Computed values

| compound | symmetry | theory | result |
|---|---|---|---|
| LiBi₂Te₄ | #166 | r2SCAN meta-GGA | E_f -0.4 eV/atom |
| Y₂Ru₂SnC | #71 | DFT (PBEsol) | mass density 7.17 g cm⁻³; electronic DOS g(E_F) 0.31 per eV per atom |